Simulation summary

ωB97M-V//ωB97X-D3(BJ) run on the gas-phase dissociation SnH3(SH)⁺ → SnH3⁺ + SH (remark: not checked against measurements) finished: dissociation energy at 0 K = 1.41 eV
PBEsol (partly with r²SCAN force constants) + T-matrix and Boltzmann transport run on 4H-SiC, Bi_Si, 4H structure, h site of the Si sublattice, defect charge +1, 1 × 10^20 defects per cm³, scattering by free carriers omitted, mean over directions (remark: the same calculation in r2SCAN missed its lab check on dopants that give free carriers; from a small supercell, whose images affect the defect strongly) finished: lattice thermal conductivity at 300 K (with only the defect's mass change) = 127 W/(m K)
r2SCAN run on substitutional F at the O site in a-InGaZnO with In:Ga:Zn = 3:1:2, O site originally coordinated by Ga (1.90 Å) and two In (2.04, 2.20 Å), EF at the CBM, referenced to ½F₂ and ½O₂ (remark: a learned potential made the glass; not checked against measurements; one site in one model; in a larger cell the conduction band may take its electrons) finished: formation energy (charge -1) = 0.54 eV
rev-vdW-DF2 run on single Cu adatom on TiN(111), with a full layer of O in the places of the next N, and H on one O in three (remark: the same calculation in r2SCAN+rVV10 missed its lab check on metal adatoms; the adatom is only metastable, as it can react with the surface; an idealized termination) finished: adsorption energy from the free atom (negative if bound) = -0.999 eV
PBEsol on r²SCAN+rVV10 geometries run on perovskite SrTiO₃ supercell of 4 formula units with 2 O replaced by N and another 1 O removed, lowest-energy configuration found, zero stress, space group P1, pseudocubic axes with a ≤ b ≤ c (remark: not checked against measurements) finished: mean Born effective charge of Sr along a = 2.46 e, mean Born effective charge of Sr along b = 2.43 e, mean Born effective charge of Sr along c = 2.61 e, mean Born effective charge of Ti along a = 6.16 e, mean Born effective charge of Ti along b = 6.16 e, mean Born effective charge of Ti along c = 5.49 e
r2SCAN run on polar o-phase (Pca21) Hf₀.₂₅Zr₀.₇₅O₂ containing uncompensated O vacancies at a site concentration of 3.12%, fully relaxed at zero stress, one Zr₂₄Hf₈O₆₂ special quasirandom structure, uniform switching path that exchanges the polar and spacer layers (remark: not checked against measurements; an electronic state is unsure) finished: energy of the reversed state relative to the start, with the dopants left in place = 14.1 meV per formula unit
rev-vdW-DF2 run on CH₂CC(ads) → CH₂(ads) + C2(ads) on C49-TiSi₂(021) (Si termination, a < c < b) (remark: this method missed its lab check) finished: activation barrier from the adsorbed reactant = 1.14 eV
DLPNO-CCSD(T)/CBS//B3LYP-D4 plus ωB97M-V/SMD solvation run on the aqueous cleavage of the Si-O bond of Si(OH)2F-OH by F⁻, 3 further explicit waters, etchant at 1 mol/L, associative path (remark: this method missed its lab check) finished: Gibbs energy barrier at 25 °C (largest rise from the reactants or any minimum reached first) = 79.4 kJ/mol, log10 of the Eyring rate per bond in s⁻¹ (25 °C, 1 mol/L of etchant) = -1.1
RPBE on r²SCAN+rVV10 geometries run on single Rh atom on freestanding pristine monolayer 1H-MoSe₂ (remark: the same calculation in r2SCAN+rVV10 missed its lab check) finished: binding energy (at its deepest site, against the free atom, positive if bound) = 2.11 eV, energy relative to the free atom (at the transition state for passing through) = 0.20 eV
TASK on r²SCAN geometries run on Mg-substituted InP (F-43m, In-site dopant fraction 6.25%, dopant concentration 1.2×10²¹ cm⁻³), neutral dopant repeated periodically, cell clamped at the dopant-free r2SCAN+rVV10 lattice, SO coupling ignored (remark: not checked against measurements) finished: Fermi level below the valence band edge (undoped host with as many holes in rigid bands) = 0.286 eV, density of states at the Fermi level (undoped host with as many holes in rigid bands) = 6.8e+21 per eV per cm³
r²SCAN ΔSCF on r²SCAN+rVV10 geometries run on hydroxylated α-cristobalite SiO₂(101) (single silanols, 4.9 OH/nm²), C atom (in C6H20GeHfN3O3; bonded to 3 H and N; one of 6 alike) of the adsorbed product of the step Ge-O-H* + Hf(NMe2)4 → Ge-O-Hf(NMe2)3* + HNMe2 (earlier: GeCl4 binds at O-H and loses Cl as HCl, then H2O replaces the grafted group's Cl with OH, releasing HCl (three times)), surface coverage 0.61 nm⁻² (remark: its lab check passed, but had no case like this; the product may have lower forms) finished: core-level C 1s binding energy (from the vacuum level of the adsorbate-free surface, calibrated to one measured line) = 290.60 eV
r2SCAN run on InGaZnO₄:W (R3m, 25% substitution on the In site, [W] = 3.1×10²¹ cm⁻³), crystal with layered Ga/Zn ordering, ordered array of neutral dopants, undoped r2SCAN cell (remark: not checked against measurements) finished: mean linear lattice strain if the cell were freed = -0.044 %, lattice strain along c if the cell were freed = -0.487 %, lattice strain perpendicular to c if the cell were freed = 0.178 %, linear lattice strain per dopant density = -0.14 Å³, calculated change in the band gap from the dopants' lattice strain alone = 0.016 eV
transition-state theory on r²SCAN+rVV10 run on hydroxylated monoclinic ZrO2(-111), with 4.5 bridging OH per nm², reaction O-H* + Zr(NMe2)4 → O-Zr(NMe2)3* + HNMe2 (Zr(NMe2)4 = tetrakis(dimethylamido)zirconium), 1.33 nm² cell, gas at 10 Pa (remark: this method missed its lab check on sticking probabilities; a lower path may exist) finished: log10 of the reverse rate constant in s⁻¹ (250 °C) = 6.3, log10 of the reaction probability per collision (250 °C) = 0.0
RPBE run on one Co adatom on Co(0001) with substitutional Sn at x = 0.25 in the first atomic layer (remark: the same calculation in r2SCAN+rVV10 missed its lab check on metal adatoms; the added element's arrangement is assumed) finished: adsorption energy from the free atom (negative if bound) = -3.155 eV
r²SCAN+rVV10 run on PH3 adsorbed on Si(100)-(2×1), with one H on each dimer atom, coverage 0.85 per nm², intact (remark: not checked against measurements) finished: adsorption energy (negative if bound) = -0.20 eV
B2GP-PLYP-D3(BJ)//ωB97X-D3(BJ) run on gaseous ZrCl(OH)3, name: chlorotrihydroxozirconium (remark: not checked against measurements; the ion is at best metastable; a dipole-bound anion wouldn't show in this basis) finished: adiabatic electron affinity = -0.07 eV
PBE0-D3(BJ)//ωB97X-D3(BJ) run on gaseous PtO, name: platinum monoxide (remark: not checked against measurements) finished: vertical ionization energy = 9.79 eV
LDA run on Pca2₁ HfO₂ with 6.25% Sn on the cation sites, (001) film, -2% epitaxial strain, one Hf₃₀Sn₂O₆₄ SQS supercell (remark: not checked against measurements) finished: lattice constant a = 5.082 Å, lattice constant b = 4.878 Å, lattice constant c = 5.071 Å
r2SCAN run on amorphous Ga-Zn-O with Ga:Zn = 5:1, O atom (neighbours Ga at 1.90 Å (which has 6 O), Ga at 1.93 Å (5 O), Ga at 2.10 Å (6 O), Zn at 2.13 Å (4 O); 2.58 Å from the defect) at interstitial H (charge 0; as H on metal; nearest metals Zn at 1.8 Å, Zn at 2.3 Å, Ga at 2.5 Å, Ga at 2.9 Å and Ga at 3.1 Å) (remark: a learned potential made the glass; this form is never the stable one in HSE06) finished: net s spin on the atom (in its PAW sphere) = 0.002 electrons, net p spin on the atom (in its PAW sphere) = 0.058 electrons
ωB97X-D3(BJ) run on reactant complex of the gas-phase reaction MoO2Br2 + Si(OCH3)(OSiH3)3 → MoO2(OSi(OSiH3)3)Br + CH3Br, singlet; second reactant: a molecular model of a methoxy group; surface modeled: silica finished: entropy at 298 K and 1 bar relative to the separated reactants = -220.4 J/(mol K), total Hirshfeld charge on the first reactant's atoms = -0.01 e
r2SCAN run on amorphous mixed oxide of indium, gallium and zinc in the atomic proportions 2:1:1, O atom (neighbours Zn at 2.06 Å (which has 4 O), In at 2.11 Å (5 O), In at 2.12 Å (5 O), In at 2.40 Å (6 O); 3.09 Å from the defect) at an O vacancy (charge +1; the missing O was bonded to 3 In and 1 Zn; nearest metals In at 2.1 Å, Zn at 2.2 Å, In at 2.3 Å, In at 2.5 Å and Ga at 3.3 Å) (remark: a learned potential made the glass; it may ionize in a larger cell; this form is never the stable one in HSE06) finished: net s spin on the atom (in its PAW sphere) = 0.006 electrons, net p spin on the atom (in its PAW sphere) = 0.037 electrons
r²SCAN+rVV10 run on one Ir atom on free-standing monolayer GaSe with one Se vacancy in the upper face, where it lands from above finished: Bader charge of Ir = -0.63 e, Hirshfeld moment of Ir = 0.76 μB, net spin moment = 1 μB, shortest Ir-Ga distance = 2.38 Å
r²SCAN with HSE06 band edges run on HfSiO4 in I41/amd, S on O's site (remark: an unsure finite-size correction) finished: zero phonon line (electron capture at charge +4) = 5.50 eV, relaxation energy (electron capture at charge +4) = 2.83 eV, mean phonon energy (electron capture at charge +4) = 52 meV, lower bound on the Huang Rhys factor (electron capture at charge +4) = 54.4, classical barrier to nonradiative capture (electron capture at charge +4) = 0.63 eV, emission width at 300 K (electron capture at charge +4) = 1.03 eV
r2SCAN run on amorphous InGaZnO₄ with a low mass density of 5.53 g cm⁻³, Ga atom (bonded to 4 O; 3.61 Å from the defect) at an O vacancy holding one H (charge -1; as H on metal; the missing O was bonded to 1 In, 2 Ga and 1 Zn; nearest metals Ga at 1.8 Å, In at 2.5 Å, Ga at 2.5 Å, Zn at 2.7 Å and Zn at 2.9 Å) (remark: not checked against measurements; a learned potential made the glass; it may ionize in a larger cell; metals trap two of the electrons, and in HSE06 such forms are almost never as stable as charge +1; includes a lasting rearrangement of the glass; without the cell's charged background, about 0.2 eV higher per unit of positive charge; with the core hole its sign may differ) finished: initial-state Ga 1s binding-energy shift (relative to its element's mean in the defect-free film) = -0.51 eV, initial-state Ga 1s binding-energy shift (relative to the same atom without the defect) = -0.30 eV
transition-state theory on r²SCAN+rVV10 run on bare Cu(111) surface, reaction HfCp(NMe2)3 → C11H22HfN3* + H* (by C-H scission; HfCp(NMe2)3 = (cyclopentadienyl)tris(dimethylamido)hafnium) at a full inhibitor layer of iodoethane (bound by EtI → C2H5* + I*; 2.7 per nm²), at a gas pressure of 10 Pa, in a 1.48 nm² simulation cell (remark: not checked against measurements; a product has no bond to the surface, and might desorb; an unconfirmed saddle; the inhibitors move aside, over an unknown barrier; with estimated vibrations) finished: log10 of the reverse rate constant in s⁻¹ (250 °C) = 11.8
r²SCAN+rVV10 on rescaled r²SCAN geometries run on cubic Ir in Fm3̄m, Clᵢ, most favorable position, Cl 4-fold coordinated by Ir, with respect to Cl in gaseous Cl₂ (remark: not checked against measurements; the small cell strains the interstitial, raising its energy) finished: solution energy (without zero-point energy) = 8.23 eV, solution energy (with zero-point energy from r2SCAN) = 8.30 eV
r²SCAN+rVV10 run on bare bixbyite-type In₂O₃(111), ligand transfer O* + BF3 → O-BF2* + F*, which hands F to a top In atom (originally bonded to 5 O), simulation cell with a 1.78 nm² cross-section parallel to the surface finished: zero-point correction to the activation barrier (from the adsorbed state) = -0.02 eV, zero-point correction to the transition-state energy (relative to the separated reactants) = 0.02 eV, zero-point correction to the adsorption energy before reaction = 0.04 eV
harmonic transition-state theory on rev-vdW-DF2 run on surface step AlH₃(N(CH₃)₃)* → AlH₂(N(CH₃)₃)* + H* on the Al/Rh-terminated RhAl(110) surface (remark: this method missed its lab check on barriers; it probably has a faster way to split) finished: log10 of the forward rate constant in s⁻¹ (200 °C) = 12.9, log10 of the forward rate constant in s⁻¹ (300 °C) = 13.0, log10 of the forward rate constant in s⁻¹ (400 °C) = 13.0, log10 of the backward rate constant in s⁻¹ (300 °C, per site at unit coverages) = 12.4, log10 of the reaction probability per collision from the gas (300 °C) = 0.0
ωB97M-V//r²SCAN+rVV10 run on α-AlF₃(011̄2) with an added AlF₃ monomer, ligand transfer F* + SiCl4 → Cl* + SiFCl3, which hands Cl to the added Al atom (originally bonded to 5 F; already with 2 Cl in place of as many F), simulation cell with a 1.92 nm² cross-section parallel to the surface (remark: r2SCAN+rVV10 missed its lab check on barriers; a higher saddle may lie on the way; other bonds change too; the barrier may be largely the molecule's release from another site) finished: reverse barrier (from the adsorbed products) = 0.83 eV
B2GP-PLYP-D3(BJ)//ωB97X-D3(BJ) run on dissociative electron attachment to gas-phase IrCl(PF₃) yielding Ir(PF₃)⁻ + Cl (remark: not checked against measurements; includes a large, rough spin-orbit shift; a ground state's spin is unsure) finished: thermochemical threshold energy at 0 K = 1.78 eV
HSE06 run on peroxide O-O bond arising from self-trapping of holes (net charge +2) in amorphous In-Ga-Zn-O with [In]:[Ga]:[Zn] = 2:1:3, Fermi level at the conduction band minimum, against the perfect film (remark: a learned potential made the glass; not checked against measurements, and a related check on crystals missed) finished: standard deviation over sites at the top of the valence band of the formation energy (charge +2) = 0.32 eV
ωB97M-V//ωB97X-D3(BJ) run on the gas-phase dissociation MoCpH(CO) → MoCpH + CO (remark: not checked against measurements; a ground state's spin is unsure) finished: bond dissociation energy at 0 K = 1.68 eV